Computed values

Within CCSD(T)//PBE0-D3(BJ), the gas-phase reaction Zr(OMe)4(NHMe2) → Zr(OMe)4 + HNMe2 (remark: not checked against measurements) is found to have a bond dissociation enthalpy at 298 K of 73.7 kJ/mol.
The band of the umbrella of SiH3 bonded to Ge (mixed with the umbrella of SiH3 bonded to Si; one mode per cell) at the reacting site after the step Si2H6(g) → SiH3* + SiH3* (at neighbouring atoms of two dimers in one row (bare Si and bare Ge)) on (001) face of silicon (2×1 structure, rest of the surface covered with H) (lateral cell size 2.4 nm²) was studied in r2SCAN+rVV10 (remark: the product may have lower forms), where its share of the named motion in the band equals 70 %.
The $\mathrm{Ge_{Al}}$ defect in zincblende AlAs (F$\bar{4}$3m) (1E20 defects/cc, defect charge +1, free-carrier scattering off) was studied in PBEsol (partly with r2SCAN force constants) + T-matrix and Boltzmann transport (remark: the same calculation in r2SCAN missed its lab check on dopants that give free carriers; the defect's scattering is probably a little low), where its mean phonon-defect scattering rate (0.5 THz) equals 0.0089 ns⁻¹, its mean phonon-defect scattering rate (1 THz) equals 0.17 ns⁻¹, its mean phonon-defect scattering rate (1.5 THz) equals 1.2 ns⁻¹, its mean phonon-defect scattering rate (2 THz) equals 7.2 ns⁻¹, its mean phonon-defect scattering rate (3 THz) equals 26 ns⁻¹ and its mean phonon-defect scattering rate (4 THz) equals 15 ns⁻¹.
Al on Si's site at the quadruple Shockley stacking fault (4,4) on (0001) in SiC (P63mc) (4H polytype, Zhdanov numbers counted towards the Si face, charge -1, relative to its hexagonal site in the bulk on the polar fault's lower-energy side) was studied in PBEsol on rescaled r2SCAN geometries (VASP) (remark: not checked against measurements; uncertain by about 0.01 eV from the potential step across the fault), where its site energy (0.9 Å from the fault's middle towards the anion face, in hexagonal stacking) equals 0.131 eV and its site energy (1.6 Å from the fault's middle towards the cation face, in cubic stacking) equals 0.151 eV.
A Cl atom (in ClHSi; bonded to Si) of the adsorbed product of the step O-H* + O-SiHCl2* → (O)2SiHCl* + HCl (earlier: SiHCl3 binds at O-H and loses Cl as HCl) on hydroxylated α-Al2O3(0001), with 15.3 bridging OH per nm² (coverage 0.73 per nm²) was studied in r2SCAN on r2SCAN+rVV10 geometries (remark: the product may have lower forms), where its Bader charge of Cl (ground state) equals -0.79 e, its Bader charge of Cl (with the core hole, counting its charge) equals 0.01 e and its adsorbate's gain of Bader electrons with the core hole (which overstates the charge transfer) equals 0.17.
Within DFT (PBEsol), t-phase HfO$_2$ (space group P42/nmc) with 3.12 cation% Gd and 3.12 cation% Ta (fully relaxed, single Hf$_{30}$GdTaO$_{64}$ SQS) (remark: not checked against measurements; 4f levels left out) is found to have a calculated band gap (counting any defect levels) of 4.02 eV.
the gas-phase fragmentation of CuCl(PH$_3$)⁺ to Cl⁺ and neutral Cu(PH$_3$) was studied in ωB97M-V//ωB97X-D3(BJ) (remark: not checked against measurements; the double hybrid and the other functionals disagree), where its dissociation energy at 0 K equals 8.75 eV.
Within DFT (PBEsol), the band of the antisymmetric Mo-Cl stretch of Cl bonded to Mo (the lower in wavenumber of 2 such; one mode per cell) at the reacting site before the step O-MoCl4* + NH3 → O-MoCl3(NH2)* + HCl (earlier: MoCl5 binds at O-H and loses Cl as HCl) on OH-terminated α-cristobalite SiO$_2$(101) with 4.9 single Si-OH groups per nm² (lateral cell size 1.6 nm²) (remark: such values missed their lab check in r2SCAN+rVV10; less sure, as it couples to atoms that were held) is found to have a harmonic wavenumber of 384 cm-1.
tetragonal BaTiO$_3$ (P4mm) (tetragonal perovskite structure, in shear on (010) along [001], other stresses relaxed) was studied in RPBE (remark: in r2SCAN the structure is unstable, or nearly so, even before it's strained; the crystal gave way at the first strain), where its true shear stress (at 0.35% shear strain) equals -0.98 GPa.
Within r2SCAN+rVV10, NiSi(010) (Pnma, b < a and b < c) with 3.5 I atoms per nm² adsorbed on the clean surface (lateral cell area of 1.13 nm²) (remark: a rebuilt layer, which a real surface needn't reach; the starting surface has a lower form) is found to have a mean Bader charge before the modification (surface Si bonded to 1 I of the added atoms) of 0.28 e, a mean Bader charge after the modification (surface Si bonded to 1 I of the added atoms) of 0.57 e, a mean length of the intact back bonds to Ni, Si before the modification (surface Si bonded to 1 I of the added atoms) of 2.357 Å and a mean length of the intact back bonds to Ni, Si after the modification (surface Si bonded to 1 I of the added atoms) of 2.351 Å.
Within RPBE//rev-vdW-DF2, CH$_3$CHO_ad → CH$_3$CO_ad + H_ad on IrSi (011) (Si-terminated, axes b < a < c) (remark: not checked against measurements) is found to have a reaction energy (each species adsorbed separately) of -0.09 eV.
The reaction O-H* + MoCl5 → O-MoCl4* + HCl at a full inhibitor layer of butylphosphonic acid (bound by BuPO3H2 + OH* → PC4H10O3* + H2O; 3.3 per nm²), less one molecule per cell, on amorphous HfO2 with 6.7 OH per nm² (1.19 nm² cell) was studied in r2SCAN+rVV10 (remark: not checked against measurements; from a constrained structure, not a true saddle; one patch of a glass that a learned potential made), where its transition-state energy (relative to the separated reactants) equals -0.87 eV, its activation barrier (from the adsorbed state) equals 0.57 eV and its shift of the transition-state energy by the inhibitor (inhibited less uninhibited surface, each at its best site) equals 1.07 eV.